{"compound": "monoclinic SnGeSi4C4", "space_group": "Cm", "method": "PBEsol", "atomic volume [Å³ per atom]": 13}
{"compound": "rhombohedral CuTePSe", "space_group": "R3m", "method": "HSE06", "calculated energy band gap [eV]": 0.3}
{"compound": "orthorhombic Mo4W4Nb3Ta3", "space_group": "Amm2", "system": "Amm2 order with 67% unlike pairs", "method": "PBEsol", "atomic volume [Å³ per atom]": 16}
{"compound": "tetragonal ZnCoBa2N", "space_group": "P4/mmm", "method": "r2SCAN", "mean density of states in a window of roughly ±0.2 eV centred on EF [states/eV per atom]": 0.551, "VRH shear modulus G [GPa]": 29.37, "modulus of elasticity (Hill average) [GPa]": 75.28, "C11 [GPa]": 97.92, "C12 [GPa]": 22.65, "C13 [GPa]": 20.47}
{"compound": "hexagonal HfCaO3", "space_group": "P63/mmc", "method": "r2SCAN", "calculated lowest direct bandgap [eV]": 4.324}
{"compound": "B2 AlIr", "system": "-0.75% uniaxial strain along [001]", "method": "LDA", "remark": "doubtful", "Fermi-surface average of vF [10⁵ m/s]": 3.876}
{"compound": "orthorhombic V2Ta4Ge5", "space_group": "Ibam", "method": "PBEsol", "atomic volume [Å³ per atom]": 15}
{"compound": "tetragonal Bi2Ca5O2", "space_group": "P4/mmm", "system": "+3.6% biaxial strain in the (001) plane", "method": "r2SCAN", "optical transition energy (median) [eV]": 4.022, "E_strained − E_unstrained [meV/atom]": 23.12, "average in-plane stress (tensile positive) [GPa]": 4.120}
{"compound": "tetragonal CuBaO2", "space_group": "P4/nmm", "method": "MS2", "mean density of states in a window of roughly ±0.2 eV centred on EF [states/eV per atom]": 0.230, "near-EF spin polarization [%]": -95.68, "maximum atom-resolved spin moment [Bohr magnetons]": 0.628}
{"compound": "cubic MnCrVGe", "space_group": "F-43m", "method": "PBEsol", "remark": "doubtful; without LO-TO splitting", "highest optical phonon frequency at Γ [cm⁻¹]": 288}
{"compound": "Hg4Zn2S3Te3", "space_group": "P3m1", "method": "SOGGA", "VRH shear modulus G [GPa]": 16.69, "modulus of elasticity (Hill average) [GPa]": 45.41, "C11 [GPa]": 81.30, "C12 [GPa]": 40.77, "C13 [GPa]": 37.39, "C33 [GPa]": 93.51}
{"compound": "chalcopyrite CdGeAs2", "method": "r2SCAN", "atomic volume [Å³ per atom]": 25}
{"compound": "tetragonal MnNb2", "space_group": "I4/mmm", "method": "LDA", "atomic volume [Å³ per atom]": 15}
{"compound": "trigonal MoTiW2Te8", "space_group": "P3m1", "system": "+1.6% uniaxial strain along [1-100]", "method": "LAK", "mean density of states in a window of roughly ±0.4 eV centred on EF [states/eV per atom]": 0.212}
{"compound": "cubic Cu6LuN8", "space_group": "Fm-3m", "method": "SCAN", "remark": "doubtful: the run may have ended in a false, metastable or unconverged electronic or spin state", "net spin moment [μB/atom]": 0.0}
{"compound": "tetragonal Ga5CoY", "space_group": "P4/mmm", "method": "PBEsol", "atomic volume [Å³ per atom]": 17}
{"compound": "Zr3Pt2NiGe3", "space_group": "P3m1", "system": "+0.5% biaxial strain in the (11-20) plane", "method": "r2SCAN+SOC", "hole conductivity effective mass (directional harmonic mean) [m0]": 0.469, "E_strained − E_unstrained [meV/atom]": 0.778, "average in-plane stress (tensile positive) [GPa]": 1.326}
{"compound": "tetragonal Pt3LaGe", "space_group": "P4mm", "method": "HISS", "K0 [GPa]": 146}
{"compound": "monoclinic TaBiPb2O6", "space_group": "C2/m", "method": "SCAN", "atomic volume [Å³ per atom]": 15}
{"compound": "trigonal Lu2CN2O2", "space_group": "P-3m1", "method": "r2SCAN", "wavenumber of the lowest-lying optical phonon at the Brillouin zone centre (negative if imaginary) [cm⁻¹]": 93.89}
{"compound": "Ag2CuAl3", "space_group": "P3m1", "method": "r2SCAN-L", "remark": "doubtful", "mean density of states in a window of roughly ±0.2 eV centred on EF [states/eV per atom]": 0.261}
{"compound": "BaVF6", "space_group": "R-3m", "method": "revTPSS", "maximum atom-resolved spin moment [Bohr magnetons]": 0.961}
{"compound": "monoclinic Bi2Ba", "space_group": "C2/m", "method": "BEEF-vdW", "remark": "doubtful", "mean density of states in a window of roughly ±0.2 eV centred on EF [states/eV per atom]": 0.433}
{"compound": "triclinic AuCdF5", "space_group": "P-1", "system": "-1.5% biaxial strain in the (001) plane", "method": "HSE06", "cell parameter a [Å]": 4.140, "lattice parameter b [Å]": 5.209, "length of lattice vector c [Å]": 5.963, "ρ_calc [g/cm^3]": 5.565, "nearest-neighbor distance averaged over all atoms [Å]": 1.962, "minimum first-shell distance around Au [Å]": 1.916}